Formula; Symmetry; Case; Theory; Remark; Result
HfSiO4; I41/amd; N on O's site next to interstitial H, in its lowest form at each charge; HSE06 hybrid DFT; not checked against measurements; "Ω_rel at q = 0 3.1 Å^3; strain derivative of the formation energy in charge state 0 under tensile biaxial strain in the (001) plane -62 meV/%; lowest slope of formation energy vs. tensile strain among defect orientations, uniaxial stress along [100], charge 0 -49 meV/%; dE_f/dε for uniaxial stress ∥ [100] (ε > 0 in tension, q = 0, max. over orientations) -10 meV/%"
wurtzite aluminium nitride; P63mc; S–Li complex (S_N–Li_Al), lowest-energy structure taken separately for each charge; DD-r2SCAN; not checked against measurements; "defect relaxation volume in charge state +1 at E_F = E_VBM 13.4 Å^3; relaxation volume in charge state +1 with the Fermi level at the conduction band minimum 20.4 Å^3; formation energy shift per percent of tensile biaxial (001) strain, q = +1, at E_F = E_V -240 meV/%; dE_f/dε for uniaxial stress ∥ [100] (ε > 0 in tension, q = +1, E_F = E_VBM, min. over orientations) -90 meV/%; max. dE_f/dε over orientations (uniaxial stress ∥ [100], tensile ε > 0, q = +1, E_F = E_VBM) -76 meV/%"
tetragonal copper dialuminide; I4/mcm; vacancy–O complex (V_Al–O_i); r2SCAN meta-GGA; -; "ΔV_rel, 192-site supercell 1.8 Å^3; d_min(defect–Al) 1.81 Å; distance from the O defect atom to the center of the vacant site 1.94 Å"
wurtzite GaN; P63mc; Mg on Ga's site next to Zn on Ga's site, in its lowest form at each charge; HSE06 hybrid DFT; not checked against measurements; "Ω_rel at q = 0 5.0 Å^3; strain derivative of the formation energy in charge state 0 under tensile biaxial strain in the (001) plane -103 meV/%; lowest slope of formation energy vs. tensile strain among defect orientations, uniaxial stress along [100], charge 0 -48 meV/%; dE_f/dε for uniaxial stress ∥ [100] (ε > 0 in tension, q = 0, max. over orientations) -8 meV/%"
monoclinic zirconium oxide; P21/c; N–Ge complex (N_O–Ge_Zr), lowest-energy structure taken separately for each charge; DD-r2SCAN; not checked against measurements; "defect relaxation volume in charge state +3 at E_F = E_VBM -0.2 Å^3; relaxation volume in charge state +3 with the Fermi level at the conduction band minimum 0.7 Å^3; formation energy shift per percent of tensile biaxial (001) strain, q = +3, at E_F = E_V -55 meV/%; dE^f/dε under [100] uniaxial tension, charge state +3, E_F = E_V 7 meV/%"
α-aluminium oxide; -; Si–Ge complex (Si_Al–Ge_Al), lowest-energy structure taken separately for each charge; r2SCAN meta-GGA; not checked against measurements; "defect relaxation volume in charge state -2 at E_F = E_VBM 23.8 Å^3; relaxation volume in charge state -2 with the Fermi level at the conduction band minimum 7.9 Å^3; formation energy shift per percent of tensile biaxial (001) strain, q = -2, at E_F = E_V -829 meV/%; dE^f/dε under [100] uniaxial tension, charge state -2, E_F = E_V -292 meV/%"
β-gallia; -; Zr–Zn complex (Zr_Ga–Zn_Ga), lowest-energy structure taken separately for each charge; HSE06 hybrid DFT; not checked against measurements; "defect relaxation volume in charge state +1 at E_F = E_VBM 12.2 Å^3; relaxation volume in charge state +1 with the Fermi level at the conduction band minimum 19.6 Å^3"
HfZrO4; Pc; C on O's site next to La on Hf's site, an ordered alloy, in its lowest form at each charge; HSE06 hybrid DFT; "the pair may not be bound; not checked against measurements"; "defect relaxation volume in charge state -3 at E_F = E_VBM 24.6 Å^3; relaxation volume in charge state -3 with the Fermi level at the conduction band minimum 19.4 Å^3; formation energy shift per percent of tensile biaxial (001) strain, q = -3, at E_F = E_V -416 meV/%; dE^f/dε under [100] uniaxial tension, charge state -3, E_F = E_V -50 meV/%"
hexagonal La2O3; P-3m1; N on O's site next to Si on La's site, in its lowest form at each charge; HSE06 hybrid DFT; not checked against measurements; "defect relaxation volume in charge state -2 at E_F = E_VBM 8.4 Å^3; relaxation volume in charge state -2 with the Fermi level at the conduction band minimum 6.7 Å^3; formation energy shift per percent of tensile biaxial (001) strain, q = -2, at E_F = E_V -75 meV/%; dE_f/dε for uniaxial stress ∥ [100] (ε > 0 in tension, q = -2, E_F = E_VBM, min. over orientations) -26 meV/%; max. dE_f/dε over orientations (uniaxial stress ∥ [100], tensile ε > 0, q = -2, E_F = E_VBM) -5 meV/%"
diamond cubic elemental silicon; -; Li–vacancy complex (Li_i–V_Si), lowest-energy structure taken separately for each charge; DD-r2SCAN; the spin is unsure; "defect relaxation volume in charge state +1 at E_F = E_VBM 6.3 Å^3; relaxation volume in charge state +1 with the Fermi level at the conduction band minimum 3.6 Å^3; formation energy shift per percent of tensile biaxial (001) strain, q = +1, at E_F = E_V -50 meV/%; dE_f/dε for uniaxial stress ∥ [110] (ε > 0 in tension, q = +1, E_F = E_VBM, min. over orientations) -59 meV/%; max. dE_f/dε over orientations (uniaxial stress ∥ [110], tensile ε > 0, q = +1, E_F = E_VBM) 12 meV/%"
alpha-calcium difluoride; -; F–Y complex (F_i–Y_Ca), lowest-energy structure taken separately for each charge; HSE06 hybrid DFT; not checked against measurements; "defect relaxation volume in charge state +1 at E_F = E_VBM 6.8 Å^3; relaxation volume in charge state +1 with the Fermi level at the conduction band minimum 19.0 Å^3"
3C-gallium(III) phosphide; -; vacancy–S complex (V_Ga–S_P), lowest-energy structure taken separately for each charge; HSE06 hybrid DFT; not checked against measurements; "defect relaxation volume in charge state -1 at E_F = E_VBM -9.3 Å^3; relaxation volume in charge state -1 with the Fermi level at the conduction band minimum -6.1 Å^3; min. slope of formation energy vs. (001) biaxial tensile strain across orientational variants of the defect, q = -1, E_F = VBM 37 meV/%; largest (most positive) strain derivative of the formation energy among defect orientations, (001) biaxial tension, charge state -1, Fermi level at the valence band maximum 69 meV/%; dE_f/dε for uniaxial stress ∥ [110] (ε > 0 in tension, q = -1, E_F = E_VBM, min. over orientations) 9 meV/%; max. dE_f/dε over orientations (uniaxial stress ∥ [110], tensile ε > 0, q = -1, E_F = E_VBM) 59 meV/%"
zinc-blende boron monoarsenide; -; Pd interstitial, in the lowest-lying minimum on its diffusion path; HSE06 hybrid DFT; not checked against measurements; Ω_rel at q = 0 18.6 Å^3
C; Fd-3m; Be on C's site next to Ge on C's site, in its lowest form at each charge; DD-r2SCAN; -; "defect relaxation volume in charge state -1 at E_F = E_VBM 13.2 Å^3; relaxation volume in charge state -1 with the Fermi level at the conduction band minimum 12.3 Å^3; formation energy shift per percent of tensile biaxial (001) strain, q = -1, at E_F = E_V -688 meV/%; dE_f/dε for uniaxial stress ∥ [110] (ε > 0 in tension, q = -1, E_F = E_VBM, min. over orientations) -411 meV/%; max. dE_f/dε over orientations (uniaxial stress ∥ [110], tensile ε > 0, q = -1, E_F = E_VBM) -270 meV/%"
cubic boron nitride; F-43m; P interstitial, in the lowest-lying minimum on its diffusion path; DFT (PBEsol); "a rival form or path lies close; not checked against measurements"; "defect relaxation volume in charge state +1 at E_F = E_VBM 16.7 Å^3; relaxation volume in charge state +1 with the Fermi level at the conduction band minimum 17.1 Å^3"
orthorhombic iridium monosilicide; Pnma; Br interstitial, another low-energy configuration, substitutional Br on the Si sublattice with the ejected Si left off-lattice, Br with 6 Ir and 2 Si neighbors and 0.14 Å from the closest Si site of the perfect crystal; r2SCAN meta-GGA; rough, from a coarse k-mesh; Ω_rel 23.5 Å^3
cubic yttrium(III) oxide; Ia-3; Si–F complex (Si_Y–F_O), lowest-energy structure taken separately for each charge; HSE06 hybrid DFT; not checked against measurements; "Ω_rel at q = 0 -1.9 Å^3; (dE_f/dε_∥)_min over orientations, (001) biaxial strain, tension positive, q = 0 -4 meV/%; maximum dE_f/dε over defect orientations for biaxial tensile strain in the (001) plane, charge state 0 41 meV/%; lowest slope of formation energy vs. tensile strain among defect orientations, uniaxial stress along [110], charge 0 -64 meV/%; dE_f/dε for uniaxial stress ∥ [110] (ε > 0 in tension, q = 0, max. over orientations) 97 meV/%"
rutile GeO2; P42/mnm; As on Ge's site next to As on Ge's site, in its lowest form at each charge; DD-r2SCAN; "the pair may not be bound; not checked against measurements"; "defect relaxation volume in charge state +2 at E_F = E_VBM -1.1 Å^3; relaxation volume in charge state +2 with the Fermi level at the conduction band minimum 15.7 Å^3; formation energy shift per percent of tensile biaxial (001) strain, q = +2, at E_F = E_V -2 meV/%; dE^f/dε under [100] uniaxial tension, charge state +2, E_F = E_V -1 meV/%"
α-quartz SiO2; P3221; C on O's site next to interstitial Cu, in its lowest form at each charge; DD-r2SCAN; "the spin is unsure; not checked against measurements"; "defect relaxation volume in charge state +1 at E_F = E_VBM 18.0 Å^3; relaxation volume in charge state +1 with the Fermi level at the conduction band minimum 38.7 Å^3"
cubic scandium trialuminide; Pm-3m; Br interstitial, lowest-energy site, kick-out configuration: Br on Al site with the Al atom ejected, Br coordinated by 9 Al and 4 Sc, host Al off lattice sites; r2SCAN meta-GGA; rough, from a coarse k-mesh; Ω_rel 37.2 Å^3
cubic aluminium arsenide; -; vacancy–Si complex (V_As–Si_Al), lowest-energy structure taken separately for each charge; DD-r2SCAN; not checked against measurements; "Ω_rel at q = 0 -22.5 Å^3; strain derivative of the formation energy in charge state 0 under tensile biaxial strain in the (001) plane 115 meV/%; lowest slope of formation energy vs. tensile strain among defect orientations, uniaxial stress along [110], charge 0 -4 meV/%; dE_f/dε for uniaxial stress ∥ [110] (ε > 0 in tension, q = 0, max. over orientations) 117 meV/%"
baddeleyite-type hafnium dioxide; -; Li–Ti complex (Li_i–Ti_Hf), lowest-energy structure taken separately for each charge; HSE06 hybrid DFT; not checked against measurements; "defect relaxation volume in charge state +1 at E_F = E_VBM -1.5 Å^3; relaxation volume in charge state +1 with the Fermi level at the conduction band minimum -1.5 Å^3; formation energy shift per percent of tensile biaxial (001) strain, q = +1, at E_F = E_V 104 meV/%; dE^f/dε under [100] uniaxial tension, charge state +1, E_F = E_V 37 meV/%"
cubic ScAl intermetallic; Pm-3m; vacancy–O complex (V_Al–O_i); r2SCAN meta-GGA; -; "ΔV_rel, 216-site supercell -2.6 Å^3; d_min(defect–Al) 1.84 Å; distance from the O defect atom to the center of the vacant site 1.75 Å; Bader charge of the O defect atom -1.65 e"
zinc-blende gallium(III) arsenide; F-43m; Mo interstitial, lowest-energy structure taken separately for each charge; r2SCAN meta-GGA; -; "Ω_rel at q = 0 7.9 Å^3; strain derivative of the formation energy in charge state 0 under tensile biaxial strain in the (001) plane -41 meV/%; ∂E_form/∂ε for [110] uniaxial loading with free lateral relaxation, tensile strain positive, charge 0 -20 meV/%"